Relaxed structures from a DFT study of an ordered monolayer of the phosphonic acid C12H11O3P (R-PO(OH)2 → RPO3H* + ½ H2, R = biphenyl-4-yl) on bare Rh(111)

They can include metastable forms, forms that only their symmetry keeps from distorting, and reference structures, such as a clean host or a free molecule. Many lattices were held, and may come from another functional. Learned potentials proposed many of the starting structures, and made any amorphous part.

A slab (24 C, 20 H, 6 O, 2 P and 28 Rh atoms), relaxed in rev-vdW-DF2 with the first 14 atoms held:
80
Lattice="-6.6964 -6.9591 0 4.0178 -2.3197 0 0 0 36" pbc="T T F"
Rh -2.678 -7.732 1
Rh -4.018 -5.413 1
Rh -1.339 -5.413 1
Rh -2.679 -3.093 1
Rh 0 -3.093 1
Rh 2.679 -3.093 1
Rh 1.339 -0.773 1
Rh -5.357 -6.186 3.187
Rh -2.678 -6.186 3.187
Rh 0 -6.186 3.187
Rh -1.339 -3.866 3.187
Rh 1.339 -3.866 3.187
Rh 0 -1.546 3.187
Rh 2.679 -1.546 3.187
Rh -2.68 -4.64 5.347
Rh 0 -4.639 5.346
Rh -4.02 -6.961 5.362
Rh -1.336 -6.971 5.372
Rh -1.337 -2.317 5.363
Rh 1.338 -2.329 5.387
Rh 4.016 -2.32 5.374
Rh -1.33 -5.404 7.478
Rh -2.688 -3.104 7.521
Rh 1.346 -0.776 7.505
Rh -2.663 -7.733 7.552
Rh -4.002 -5.384 7.558
Rh -0.001 -3.107 7.554
Rh 2.685 -3.08 7.568
O -3.717 -5.328 9.65
O -2.663 -7.675 9.667
O -0.232 -3.235 9.705
O 2.841 -3.134 9.673
H 0.654 -4.397 10.092
H -5.84 -6.652 10.183
O -2.659 -2.823 10.176
P -3.658 -6.7 10.319
P -1.196 -2.198 10.308
O -5.114 -7.344 10.364
H -1.037 -6.226 11.408
C -3.097 -6.536 12.012
C -0.792 -2.04 12.047
C -1.736 -6.295 12.25
H -0.128 -4.089 12.235
H 2.656 -2.28 12.203
C -0.272 -3.136 12.745
C 3.071 -3.145 12.727
H -5.024 -6.866 12.936
C -3.964 -6.663 13.104
C -1.263 -6.187 13.553
H -0.193 -6.026 13.693
C 0.102 -3.016 14.078
C -0.564 -0.711 14.061
C -3.483 -6.546 14.405
H 3.325 -2.063 14.546
H 0.529 -3.89 14.569
C -2.118 -6.31 14.667
C -0.011 -1.796 14.77
H -4.198 -6.649 15.225
H -3.525 -3.674 15.507
C -1.602 -6.202 16.056
C 0.461 -1.657 16.173
C -0.233 -6.007 16.323
H -2.701 -8.825 16.381
H 1.113 -3.713 16.373
C 1.008 -2.751 16.868
C 0.391 -0.432 16.864
H -3.532 -6.457 17.032
C -2.464 -6.286 17.167
C 0.241 -5.855 17.623
H -2.706 -3.393 17.787
C -5.869 -7.277 18.183
C 1.43 -2.644 18.191
C -1.989 -6.136 18.469
H -5.942 -6.311 18.684
C -0.635 -5.904 18.708
H 1.852 -3.518 18.693
C 1.343 -1.424 18.861
H -2.697 -6.19 19.301
H -0.263 -5.775 19.727
H 1.68 -1.334 19.896

A slab (24 C, 20 H, 6 O, 2 P and 28 Rh atoms), relaxed in rev-vdW-DF2 with the first 14 atoms held:
80
Lattice="-1.3393 6.9591 0 -5.3571 -4.6394 0 0 0 36" pbc="T T F"
Rh -5.357 -3.093 1
Rh -4.018 -0.773 1
Rh -1.339 -0.773 1
Rh -5.357 1.546 1
Rh -2.679 1.546 1
Rh -4.018 3.866 1
Rh -1.339 3.866 1
Rh -5.357 -1.546 3.187
Rh -2.679 -1.546 3.187
Rh -4.018 0.773 3.187
Rh -1.339 0.773 3.187
Rh -5.357 3.093 3.187
Rh -2.679 3.093 3.187
Rh -1.339 5.413 3.187
Rh -4.012 2.322 5.345
Rh -4.025 -2.323 5.387
Rh -5.351 -0.007 5.36
Rh -2.683 -0.002 5.365
Rh -0.008 0.006 5.368
Rh -1.335 2.319 5.362
Rh -2.678 4.636 5.372
Rh -1.321 -0.763 7.542
Rh -5.344 1.547 7.479
Rh -2.684 1.537 7.52
Rh -4.021 3.848 7.527
Rh -1.322 3.879 7.512
Rh -5.356 -3.114 7.586
Rh -4.007 -0.75 7.571
O -1.215 3.947 9.619
O -5.488 -3.068 9.739
O -3.862 -0.761 9.719
O -4.12 3.809 9.66
O -1.378 -1.033 9.9
H -1.998 5.182 9.904
H -3.306 2.585 10.044
O -2.586 1.859 10.145
P -2.808 -1.718 10.233
P -1.145 2.555 10.285
H -6.291 0.419 11.819
C -2.868 -1.887 12.017
C -0.909 2.898 12.032
H -4.18 2.902 12.06
H -2.969 0.25 12.307
C -0.899 4.218 12.516
H -0.748 0.812 12.572
C -4.169 3.82 12.654
C -2.885 -0.724 12.798
C -0.809 1.839 12.942
C -6.197 -0.176 13.885
C -4.12 3.741 14.043
C -2.816 -0.812 14.183
H -6.216 0.858 14.247
C -0.766 2.092 14.308
H -4.067 2.758 14.524
C -2.756 -2.056 14.833
H -2.848 0.104 14.78
C -0.795 3.405 14.807
H -0.662 1.257 15.006
H -4.741 0.678 16.135
C -2.71 -2.107 16.309
C -0.739 3.636 16.265
H -1.332 -0.448 16.489
H -5.411 3.18 16.49
H -2.083 2.009 16.746
C -5.312 0.029 16.805
C -1.951 -1.168 17.031
C -4.796 3.906 17.029
C -1.439 2.796 17.148
C -5.206 0.195 18.185
C -1.951 -1.164 18.423
C -4.807 3.92 18.424
C -1.347 2.974 18.526
H -4.558 0.979 18.585
C -5.9 -0.652 19.05
H -1.341 -0.434 18.961
H -5.427 3.2 18.965
C -2.718 -2.096 19.125
H -1.914 2.321 19.195
H -5.815 -0.522 20.132
H -2.73 -2.086 20.218

A slab (24 C, 20 H, 6 O, 2 P and 28 Rh atoms), relaxed in rev-vdW-DF2 with the first 14 atoms held:
80
Lattice="-1.3393 6.9591 0 -5.3571 -4.6394 0 0 0 36" pbc="T T F"
Rh -5.357 -3.093 1
Rh -4.018 -0.773 1
Rh -1.339 -0.773 1
Rh -5.357 1.546 1
Rh -2.679 1.546 1
Rh -4.018 3.866 1
Rh -1.339 3.866 1
Rh -5.357 -1.546 3.187
Rh -2.679 -1.546 3.187
Rh -4.018 0.773 3.187
Rh -1.339 0.773 3.187
Rh -5.357 3.093 3.187
Rh -2.679 3.093 3.187
Rh -1.339 5.413 3.187
Rh -4.011 2.322 5.346
Rh -4.025 -2.323 5.385
Rh -5.351 -0.007 5.361
Rh -2.683 -0.001 5.368
Rh -0.008 0.006 5.366
Rh -1.336 2.32 5.363
Rh -2.677 4.636 5.371
Rh -1.32 -0.764 7.54
Rh -5.346 1.546 7.478
Rh -2.684 1.536 7.528
Rh -4.021 3.85 7.521
Rh -1.322 3.882 7.516
Rh -5.355 -3.115 7.58
Rh -4.007 -0.75 7.573
O -4.125 3.799 9.646
O -1.218 3.937 9.632
O -5.491 -3.083 9.729
O -3.869 -0.773 9.723
O -1.39 -1.046 9.943
H -2.009 5.172 9.931
H -3.318 2.571 9.999
O -2.599 1.837 10.068
P -2.823 -1.736 10.24
P -1.16 2.531 10.268
H -1.001 4.985 11.893
C -2.92 -1.951 12.017
H -4.237 2.838 11.986
C -0.968 2.82 12.029
H -3.04 0.174 12.38
H -0.809 0.716 12.494
C -4.234 3.734 12.611
C -0.971 4.12 12.561
C -2.958 -0.817 12.837
C -0.88 1.728 12.901
C -0.933 4.316 13.939
C -4.209 3.607 13.997
C -2.912 -0.952 14.219
H -6.317 0.696 14.338
C -0.861 1.93 14.276
H -4.165 2.608 14.445
C -2.857 -2.218 14.827
H -2.961 -0.058 14.847
C -0.899 3.224 14.823
H -0.769 1.07 14.945
H -4.86 0.445 16.239
C -2.828 -2.321 16.3
C -0.862 3.403 16.289
H -5.532 2.961 16.403
H -1.452 -0.669 16.554
H -2.217 1.763 16.693
C -5.44 -0.228 16.878
C -4.923 3.667 16.976
C -2.077 -1.409 17.063
C -1.576 2.533 17.132
C -5.353 -0.111 18.264
C -4.951 3.63 18.37
C -2.093 -1.456 18.454
C -1.502 2.66 18.517
H -4.71 0.657 18.701
H -5.578 2.892 18.877
H -1.489 -0.747 19.026
C -2.869 -2.411 19.113
C -0.704 3.653 19.088
H -2.081 1.985 19.153
H -2.896 -2.44 20.205
H -5.992 -0.895 20.175

A slab (24 C, 20 H, 6 O, 2 P and 28 Rh atoms), relaxed in rev-vdW-DF2 with the first 14 atoms held:
80
Lattice="-6.6964 -6.9591 0 4.0178 -2.3197 0 0 0 36" pbc="T T F"
Rh -2.678 -7.732 1
Rh -4.018 -5.413 1
Rh -1.339 -5.413 1
Rh -2.679 -3.093 1
Rh 0 -3.093 1
Rh 2.679 -3.093 1
Rh 1.339 -0.773 1
Rh -5.357 -6.186 3.187
Rh -2.678 -6.186 3.187
Rh 0 -6.186 3.187
Rh -1.339 -3.866 3.187
Rh 1.339 -3.866 3.187
Rh 0 -1.546 3.187
Rh 2.679 -1.546 3.187
Rh -4.016 -6.961 5.342
Rh -1.339 -6.956 5.345
Rh -2.674 -4.631 5.348
Rh 0.001 -4.638 5.376
Rh -1.341 -2.311 5.382
Rh 1.334 -2.322 5.381
Rh 0.001 -0.008 5.376
Rh -5.338 -7.715 7.541
Rh -2.655 -7.717 7.525
Rh -4.017 -5.411 7.466
Rh -1.352 -5.436 7.533
Rh -2.687 -3.096 7.55
Rh -0.001 -3.084 7.541
Rh 2.681 -3.092 7.568
O -1.523 -5.45 9.633
O -5.086 -7.569 9.719
O 2.593 -3 9.723
O -2.644 -3.121 9.752
O -2.595 -7.914 9.927
O -0.12 -3.313 9.872
H -5.89 -6.333 9.951
H 0.648 -3.978 9.958
P -1.53 -4.049 10.223
P 2.666 -1.579 10.264
H -0.859 -6.264 11.866
C -1.546 -4.227 12.006
H 0.412 -1.989 12.061
C 2.541 -1.594 12.055
H -2.05 -8.177 12.386
C -1.143 -5.457 12.546
H 1.796 -4.535 12.461
C 1.303 -1.826 12.674
C -3.024 -8.343 12.851
C -1.891 -3.176 12.869
C -1.08 -5.628 13.925
C 1.204 -1.821 14.064
C -3.131 -8.356 14.24
C -1.83 -3.357 14.25
H -0.717 -6.574 14.337
H 0.23 -1.983 14.528
H -2.234 -8.218 14.844
C -1.414 -4.583 14.8
H -2.145 -2.546 14.914
C 2.331 -1.596 14.869
H -2.478 -6.606 16.23
C -1.32 -4.79 16.264
C 2.235 -1.589 16.36
H -5.109 -6.488 16.535
H -1.136 -1.315 16.544
H -0.107 -3.043 16.65
C -1.911 -5.916 16.855
C -4.863 -7.408 17.07
C -0.63 -3.892 17.092
C 2.574 -2.74 17.084
C -1.832 -6.131 18.23
C -4.918 -7.423 18.465
C -0.548 -4.108 18.468
C 2.514 -2.76 18.476
H -2.333 -6.996 18.666
H -5.215 -6.519 18.999
C -1.151 -5.226 19.044
H -1.246 -1.356 19.012
H 0.011 -3.408 19.089
C 2.115 -1.618 19.173
H -1.087 -5.393 20.122
H 2.069 -1.625 20.265

A slab (24 C, 20 H, 6 O, 2 P and 32 Rh atoms), relaxed in rev-vdW-DF2 with the first 16 atoms held:
84
Lattice="-6.6964 2.3197 0 -1.3393 -6.9591 0 0 0 36" pbc="T T F"
Rh -4.018 -5.413 1
Rh -1.339 -5.413 1
Rh -5.357 -3.093 1
Rh -2.679 -3.093 1
Rh -6.696 -0.773 1
Rh -4.018 -0.773 1
Rh -1.339 -0.773 1
Rh -5.357 1.546 1
Rh -2.679 -6.186 3.187
Rh -6.696 -3.866 3.187
Rh -4.018 -3.866 3.187
Rh -1.339 -3.866 3.187
Rh -5.357 -1.546 3.187
Rh -2.679 -1.546 3.187
Rh -6.696 0.773 3.187
Rh -4.018 0.773 3.187
Rh -5.358 -4.642 5.341
Rh -2.672 -4.645 5.344
Rh -1.34 -2.32 5.343
Rh -5.348 -0.007 5.346
Rh -1.342 -6.957 5.364
Rh -6.692 -2.334 5.384
Rh -4.02 -2.319 5.364
Rh -2.674 -0.015 5.387
Rh -4.031 -5.412 7.491
Rh -5.348 -3.103 7.546
Rh -2.673 -3.096 7.484
Rh -6.707 -0.772 7.489
Rh -5.351 1.542 7.484
Rh -1.352 -5.395 7.58
Rh -4.031 -0.761 7.591
Rh -1.326 -0.783 7.553
O -4.982 -3.256 9.596
O -0.91 -0.884 9.608
O -1.502 -5.367 9.726
O -4.14 -0.81 9.747
P -2.253 -6.537 10.415
H -7.124 -2.095 10.403
P -4.93 -1.962 10.423
H -3.095 0.198 10.403
O -3.736 -6.098 10.747
O -6.396 -1.477 10.769
H -5.064 1.565 10.934
H -2.164 -2.532 10.99
C -2.72 -2.596 11.931
C -5.511 1.807 11.902
C -1.412 -6.851 11.962
C -4.099 -2.325 11.963
H -0.979 -3.155 13.028
H -3.84 1.042 12.986
C -2.048 -2.941 13.098
C -4.826 1.502 13.073
C -1.954 -6.517 13.21
C -4.786 -2.412 13.181
H -5.861 -2.22 13.216
H -2.924 -6.017 13.267
C -2.722 -3.024 14.334
C -4.103 -2.749 14.346
C -5.369 1.803 14.338
C -7.96 -4.509 14.379
H -3.397 -0.076 14.651
H -6.733 -0.503 14.849
H -1.728 -6.584 15.337
H -4.66 -2.778 15.285
C -2.004 -3.365 15.585
C -3.67 0.422 15.583
C -4.664 1.42 15.586
C -7.306 -0.886 15.695
H -3.776 -4.007 16.663
C -2.7 -3.835 16.715
H -2.306 -0.788 16.735
C -6.336 -4.952 16.822
C -3.058 0.006 16.767
H -7.073 -4.147 16.867
C -6.639 -1.163 16.888
H -5.559 -1.015 16.951
C -2.035 -4.108 17.91
C -5.729 -5.371 18.006
C -7.35 -1.607 18.006
C -3.425 0.578 17.987
H -2.604 -4.471 18.768
H -6.827 -1.813 18.944
H -2.955 0.241 18.915
H -6.013 -4.9 18.951

A slab (24 C, 20 H, 6 O, 2 P and 32 Rh atoms), relaxed in rev-vdW-DF2 with the first 16 atoms held:
84
Lattice="-6.6964 2.3197 0 -1.3393 -6.9591 0 0 0 36" pbc="T T F"
Rh -4.018 -5.413 1
Rh -1.339 -5.413 1
Rh -5.357 -3.093 1
Rh -2.679 -3.093 1
Rh -6.696 -0.773 1
Rh -4.018 -0.773 1
Rh -1.339 -0.773 1
Rh -5.357 1.546 1
Rh -2.679 -6.186 3.187
Rh -6.696 -3.866 3.187
Rh -4.018 -3.866 3.187
Rh -1.339 -3.866 3.187
Rh -5.357 -1.546 3.187
Rh -2.679 -1.546 3.187
Rh -6.696 0.773 3.187
Rh -4.018 0.773 3.187
Rh -5.359 -4.639 5.348
Rh -1.341 -2.319 5.346
Rh -1.346 -6.955 5.38
Rh -2.678 -4.641 5.351
Rh -6.697 -2.326 5.357
Rh -4.025 -2.316 5.379
Rh -5.357 -0.001 5.352
Rh -2.678 -0.007 5.355
Rh -4.017 -5.415 7.477
Rh -5.354 -3.108 7.542
Rh -2.681 -3.114 7.526
Rh -6.697 -0.776 7.477
Rh -4.028 -0.759 7.544
Rh -1.337 -0.79 7.541
Rh -5.361 1.527 7.53
Rh -1.35 -5.4 7.55
O -3.921 -0.581 9.647
O -1.247 -5.22 9.663
O -5.367 -3.277 9.716
O -1.352 -0.96 9.71
H -3.882 -3.16 10.043
O -2.889 -2.898 10.071
H -6.567 1.482 10.058
O -5.574 1.746 10.06
P -6.753 -3.627 10.275
P -2.74 -1.315 10.267
H -4.262 0.575 11.798
C -6.749 -3.282 12.036
C -2.751 -0.953 12.022
H -2.215 -5.62 12.191
H -4.588 -3.176 12.206
C -3.595 0.063 12.497
H -1.249 -2.427 12.562
C -1.27 -5.483 12.726
C -5.544 -3.073 12.723
C -1.912 -1.632 12.92
C -3.593 0.395 13.849
C -1.276 -5.158 14.081
C -5.558 -2.714 14.069
H -4.276 1.175 14.199
C -1.913 -1.29 14.271
H -2.227 -5.049 14.609
H -4.612 -2.529 14.587
C -6.771 -2.591 14.767
C -2.75 -0.267 14.762
H -1.232 -1.81 14.951
H -4.672 -4.79 15.842
H -5.483 -0.479 15.836
C -6.776 -2.174 16.187
C -2.747 0.108 16.194
C -4.426 -5.544 16.595
C -6.041 -1.045 16.587
H -1.379 -6.091 16.862
H -2.164 -1.855 16.92
C -7.506 -2.885 17.154
C -2.411 -0.826 17.192
C -4.433 -5.182 17.942
C -6.036 -0.631 17.918
H -4.697 -4.159 18.224
H -5.467 0.256 18.205
C -7.482 -2.482 18.49
C -2.416 -0.463 18.539
C -6.751 -1.355 18.875
C -2.759 0.836 18.92
H -1.344 -5.375 19.233
H -2.159 -1.21 19.295
H -6.737 -1.042 19.923
H -4.107 -5.843 19.977

A slab (24 C, 20 H, 6 O, 2 P and 32 Rh atoms), relaxed in rev-vdW-DF2 with the first 16 atoms held:
84
Lattice="-6.6964 2.3197 0 -1.3393 -6.9591 0 0 0 36" pbc="T T F"
Rh -4.018 -5.413 1
Rh -1.339 -5.413 1
Rh -5.357 -3.093 1
Rh -2.679 -3.093 1
Rh -6.696 -0.773 1
Rh -4.018 -0.773 1
Rh -1.339 -0.773 1
Rh -5.357 1.546 1
Rh -2.679 -6.186 3.187
Rh -6.696 -3.866 3.187
Rh -4.018 -3.866 3.187
Rh -1.339 -3.866 3.187
Rh -5.357 -1.546 3.187
Rh -2.679 -1.546 3.187
Rh -6.696 0.773 3.187
Rh -4.018 0.773 3.187
Rh -5.362 -4.637 5.335
Rh -2.67 -4.642 5.344
Rh -5.361 -0.001 5.345
Rh -1.354 -6.952 5.383
Rh -6.696 -2.325 5.371
Rh -4.033 -2.315 5.387
Rh -1.344 -2.308 5.353
Rh -2.684 -0.007 5.356
Rh -4.018 -5.409 7.467
Rh -2.681 -3.107 7.49
Rh -6.708 -0.769 7.495
Rh -5.365 1.53 7.484
Rh -1.343 -5.405 7.573
Rh -5.34 -3.129 7.579
Rh -4.04 -0.771 7.555
Rh -1.349 -0.783 7.579
O -1.25 -5.346 9.648
O -5.411 -3.569 9.697
O -1.534 -0.795 9.664
O -4.088 -0.552 9.673
H -4.592 -4.991 10.305
H -5.387 -1.019 10.3
P -6.618 -2.871 10.393
P -2.752 -0.256 10.414
O -6.304 -1.342 10.634
O -4.013 -5.674 10.765
H -2.582 -3.059 11.105
H -6.331 1.513 11.207
C -6.831 -3.609 12.01
C -2.703 -2.489 12.032
C -2.786 -1.085 11.998
C -6.015 2.049 12.107
H -6.053 -1.912 13.099
C -6.473 -2.918 13.176
C -2.903 -0.371 13.197
H -2.972 0.719 13.168
H -2.689 -4.253 13.256
C -2.764 -3.161 13.25
H -6.618 0.456 13.414
C -6.173 1.454 13.356
C -6.644 -3.517 14.422
C -2.934 -1.05 14.412
C -7.161 -4.822 14.536
C -2.888 -2.455 14.463
H -4.103 -4.84 14.956
H -5.541 -0.501 15.135
H -6.339 -2.977 15.322
H -3.033 -0.481 15.339
C -3.018 -3.151 15.764
C -3.69 -4.385 15.859
C -5.94 1.498 15.865
C -5.744 0.112 16.016
H -7.731 -3.626 16.926
C -2.527 -2.57 16.947
H -1.965 -1.634 16.899
C -7.53 -4.696 17.018
C -3.892 -4.998 17.094
H -3.111 1.022 17.154
C -5.747 -0.481 17.278
H -5.56 -1.554 17.376
C -2.721 -3.189 18.181
C -3.412 -4.4 18.262
C -6.209 1.667 18.28
C -5.972 0.297 18.417
H -2.324 -2.721 19.085
H -3.579 -4.878 19.231
H -7.749 -4.678 19.161
H -5.971 -0.166 19.407

A slab (24 C, 20 H, 6 O, 2 P and 32 Rh atoms), relaxed in rev-vdW-DF2 with the first 16 atoms held:
84
Lattice="-6.6964 2.3197 0 -1.3393 -6.9591 0 0 0 36" pbc="T T F"
Rh -4.018 -5.413 1
Rh -1.339 -5.413 1
Rh -5.357 -3.093 1
Rh -2.679 -3.093 1
Rh -6.696 -0.773 1
Rh -4.018 -0.773 1
Rh -1.339 -0.773 1
Rh -5.357 1.546 1
Rh -2.679 -6.186 3.187
Rh -6.696 -3.866 3.187
Rh -4.018 -3.866 3.187
Rh -1.339 -3.866 3.187
Rh -5.357 -1.546 3.187
Rh -2.679 -1.546 3.187
Rh -6.696 0.773 3.187
Rh -4.018 0.773 3.187
Rh -5.362 -4.639 5.335
Rh -2.671 -4.644 5.344
Rh -5.361 -0.004 5.346
Rh -6.697 -2.327 5.372
Rh -4.034 -2.317 5.385
Rh -1.344 -2.31 5.352
Rh -2.685 -0.008 5.356
Rh -0.016 0.005 5.383
Rh -4.018 -5.412 7.467
Rh -2.681 -3.109 7.487
Rh -6.708 -0.77 7.497
Rh -5.364 1.528 7.484
Rh -1.343 -5.405 7.575
Rh -5.341 -3.131 7.578
Rh -4.041 -0.773 7.556
Rh -1.348 -0.785 7.575
O -1.244 -5.349 9.652
O -5.409 -3.589 9.691
O -1.53 -0.809 9.656
O -4.087 -0.574 9.676
H -4.579 -5.03 10.327
H -5.382 -1.047 10.324
P -6.612 -2.898 10.401
P -2.749 -0.291 10.418
O -6.287 -1.376 10.677
O -4.016 -5.714 10.798
H -2.576 -3.108 11.051
H -6.312 1.464 11.162
C -6.824 -3.669 12.002
C -2.684 -2.555 11.99
C -2.77 -1.151 11.985
C -5.997 1.983 12.072
H -6.059 -1.989 13.123
H -2.652 -4.343 13.178
C -2.726 -3.252 13.196
C -6.467 -3.001 13.181
C -2.865 -0.461 13.199
H -2.938 0.629 13.191
H -6.578 0.357 13.344
C -6.144 1.36 13.308
C -6.627 -3.628 14.414
C -2.828 -2.568 14.424
C -2.875 -1.162 14.4
C -7.128 -4.941 14.501
H -4.032 -4.961 14.898
H -5.492 -0.633 15.031
H -6.321 -3.105 15.323
H -2.958 -0.612 15.339
C -2.935 -3.285 15.716
C -3.607 -4.519 15.802
C -5.881 1.346 15.816
C -5.676 -0.041 15.931
H -7.658 -3.805 16.931
C -2.426 -2.721 16.899
H -1.863 -1.785 16.856
C -3.796 -5.148 17.033
C -6.11 2.083 16.993
H -3.015 0.873 17.088
H -5.447 -1.737 17.248
C -5.644 -0.663 17.179
C -2.606 -3.355 18.128
C -3.299 -4.566 18.202
C -6.092 1.459 18.241
C -5.841 0.088 18.341
H -2.195 -2.9 19.032
H -6.271 2.053 19.141
H -3.455 -5.056 19.166
H -5.808 -0.398 19.319

A slab (12 C, 10 H, 3 O, 1 P and 20 Rh atoms), relaxed in rev-vdW-DF2 with the first 10 atoms held:
46
Lattice="-5.3571 -4.6394 0 4.0178 -2.3197 0 0 0 36" pbc="T T F"
Rh -1.339 -5.413 1
Rh -2.679 -3.093 1
Rh 0 -3.093 1
Rh 2.679 -3.093 1
Rh 1.339 -0.773 1
Rh -4.018 -3.866 3.187
Rh -1.339 -3.866 3.187
Rh 1.339 -3.866 3.187
Rh 0 -1.547 3.187
Rh 2.679 -1.547 3.187
Rh 1.337 -2.314 5.338
Rh -1.341 -6.949 5.358
Rh -2.67 -4.629 5.393
Rh -0.004 -4.644 5.371
Rh -1.343 -2.323 5.352
Rh 0.004 -3.071 7.502
Rh 2.677 -3.092 7.504
Rh 1.328 -0.798 7.51
Rh -1.355 -5.432 7.6
Rh -2.675 -3.08 7.56
O -2.753 -2.705 9.607
O -1.287 -5.557 9.748
P 0.106 -5.602 10.43
H -2.69 -5.098 10.477
O -3.594 -4.787 10.827
H 1.08 -2.975 11.018
C -0.048 -4.6 11.904
C 0.494 -3.306 11.88
C 0.271 -2.434 12.941
H 0.686 -1.425 12.877
H -1.249 -6.009 13.045
C -0.815 -5.005 13.008
C -1.032 -4.126 14.065
C -0.5 -2.821 14.05
H -1.609 -4.469 14.929
H 1.159 -0.856 14.946
C -0.731 -1.888 15.174
C 0.223 -0.91 15.508
H -2.679 -2.682 15.679
C -1.903 -1.962 15.949
C 0.015 -0.044 16.582
H -0.56 -6.262 16.835
C 1.908 -3.419 17.024
C 2.869 -2.456 17.347
H 0.98 -3.478 17.598
H 2.704 -1.776 18.186

A slab (12 C, 10 H, 3 O, 1 P and 20 Rh atoms), relaxed in rev-vdW-DF2 with the first 10 atoms held:
46
Lattice="-5.3571 -4.6394 0 4.0178 -2.3197 0 0 0 36" pbc="T T F"
Rh -1.339 -5.413 1
Rh -2.679 -3.093 1
Rh 0 -3.093 1
Rh 2.679 -3.093 1
Rh 1.339 -0.773 1
Rh -4.018 -3.866 3.187
Rh -1.339 -3.866 3.187
Rh 1.339 -3.866 3.187
Rh 0 -1.547 3.187
Rh 2.679 -1.547 3.187
Rh 1.329 -2.32 5.347
Rh -1.338 -6.949 5.351
Rh -2.674 -4.633 5.367
Rh -0.002 -4.646 5.389
Rh -1.342 -2.323 5.357
Rh 2.69 -3.081 7.489
Rh 1.332 -0.783 7.498
Rh -1.351 -5.438 7.576
Rh -2.67 -3.082 7.552
Rh 0.022 -3.07 7.553
O -1.536 -5.405 9.72
O -2.494 -2.987 9.725
O -0.027 -3.321 9.944
H 0.701 -4.044 9.996
P -1.468 -3.989 10.27
C -1.62 -4.042 12.053
H -1.447 -6.191 12.167
H -1.82 -1.89 12.257
C -1.587 -5.267 12.734
C -1.783 -2.851 12.779
C -1.72 -5.298 14.12
C -1.923 -2.891 14.162
H -1.658 -6.256 14.644
H -2.098 -1.961 14.711
C -1.899 -4.114 14.858
C -2.073 -4.15 16.326
H 2.14 -1.35 16.326
H -0.975 -2.319 16.687
C -2.78 -5.199 16.942
C -1.55 -3.131 17.141
C -2.958 -5.226 18.325
C -1.728 -3.159 18.523
H 1.838 -1.406 18.781
C -2.435 -4.205 19.121
H -1.307 -2.36 19.139
H -2.576 -4.224 20.203

A slab (12 C, 10 H, 3 O, 1 P and 20 Rh atoms), relaxed in rev-vdW-DF2 with the first 10 atoms held:
46
Lattice="-5.3571 -4.6394 0 4.0178 -2.3197 0 0 0 36" pbc="T T F"
Rh -1.339 -5.413 1
Rh -2.679 -3.093 1
Rh 0 -3.093 1
Rh 2.679 -3.093 1
Rh 1.339 -0.773 1
Rh -4.018 -3.866 3.187
Rh -1.339 -3.866 3.187
Rh 1.339 -3.866 3.187
Rh 0 -1.547 3.187
Rh 2.679 -1.547 3.187
Rh -1.344 -2.325 5.35
Rh 1.336 -2.322 5.338
Rh -1.336 -6.953 5.358
Rh -0.001 -4.655 5.395
Rh -2.673 -4.636 5.372
Rh 0.022 -3.069 7.504
Rh 2.685 -3.086 7.503
Rh 1.331 -0.791 7.509
Rh -1.337 -5.428 7.59
Rh -2.664 -3.068 7.572
O -2.301 -2.998 9.642
O -1.492 -5.463 9.719
P -2.283 -4.322 10.414
H -4.474 -4.177 10.399
O -3.755 -4.833 10.706
H 0.143 -2.918 11.027
C -1.442 -4.068 11.971
C -0.223 -3.369 11.954
C 0.535 -3.269 13.116
H 1.502 -2.759 13.077
H -2.847 -5.179 13.18
C -1.888 -4.655 13.163
C -1.115 -4.56 14.318
C 0.109 -3.868 14.315
H -1.475 -5.01 15.246
H 1.587 -1.754 15.175
C 0.941 -3.786 15.535
C 1.679 -2.626 15.829
H -3.536 -3.473 16.2
C 1.034 -4.874 16.42
C 2.493 -2.564 16.959
H -2.304 -6.289 17.178
C -2.164 -2.495 17.546
C -1.427 -1.341 17.819
H -2.086 -3.361 18.209
H -0.777 -1.298 18.696
